Calculated properties

Pt6Ti5W (space group Cmmm), using the WRu6Ti5 cell parameters
functional: r²SCAN+D3(BJ)
density of electronic states g(E) within roughly 0.4 eV on either side of the Fermi level: 0.843 states/eV per atom

NbSSe5Sn2 (space group P3m1), external pressure of 3 GPa
functional: r²SCAN+rVV10
computed energy gap: 0.00 eV

AuCs5O2Te (space group P4/mmm), [001] axis strained uniaxially by -1.5%
functional: PBEsol
median optical transition energy: 5.455 eV
elastic strain energy: 1.189 meV/atom
axial stress under uniaxial loading (tensile positive): -0.664 GPa

Cl3I (space group P-1), external pressure of 0.5 GPa
functional: mTASK
remark: doubtful
average electron effective mass: 0.90 m0

CdSSeSn (space group P2/m), biaxially strained by -1.6% in the (001) plane
functional: PBEsol
reflectance R at λ = 589 nm: 41.98 %
refractive index at 589 nm: 3.721
refractive index at 193 nm: 1.005
extinction coefficient κ (λ = 193 nm): 1.894

B4CoFe2La2Pt (space group C222), +1.5% [001] uniaxial strain, lateral dimensions fixed
functional: r²SCAN
density of electronic states g(E) within roughly 0.2 eV on either side of the Fermi level: 0.445 states/eV per atom
elastic strain energy: 3.117 meV/atom
axial stress under uniaxial loading (tensile positive): 4.729 GPa

BaBiLiSSe2 (space group Cmcm)
functional: HSE06
computed energy gap: 1.95 eV

AgCaSi2Zn (space group I-4m2)
functional: HSE06
remark: without LO-TO splitting
highest phonon wavenumber at q = 0 (without LO–TO splitting): 464 1/cm

PbFe4As10O22 (space group P-1), +1% biaxial strain in the (001) plane, other dimensions held
functional: HSE06
remark: not the ground state
maximum spin magnetic moment on a single atom: 4.208 Bohr magnetons

AuGa3Zr2 (space group R-3m), biaxially strained by +1.2% in the (11-20) plane
functional: HSE06
density of electronic states g(E) within roughly 0.2 eV on either side of the Fermi level: 0.329 states/eV per atom

MgO4Sr (space group C2), biaxially strained by +1% in the (100) plane
functional: PBEsol
directionally averaged hole effective mass (harmonic mean): 1.760 m0
median optical transition energy: 9.414 eV
elastic strain energy: 1.180 meV/atom
mean in-plane stress (negative in compression): 1.851 GPa

Cs2FGaH4 (space group P4/mmm)
functional: mTASK
directionally averaged hole effective mass (harmonic mean): 1.496 m0